1. N adsorbed on Ge(110):H, one H per top Ge atom, 0.74/nm² coverage: r²SCAN+rVV10 (remark: at best metastable, as a reacted form is lower in r2SCAN+rVV10; a bond of the surface opens) d_min(N_ads-Ge_surf) 1.85 Å